crystal & symmetry & functional & hole mass (in the ab plane) [m_e] \\
\hline
Fr3Hg2Cl7 & I4/mmm & r2SCAN+rVV10 & 0.50 \\